DFT results

Task: estimate the r2SCAN result for monoclinic Ba$_{3}$Sb$_{2}$P$_{4}$ [Cc, #9].
Answer: volume 31.1 Å³/atom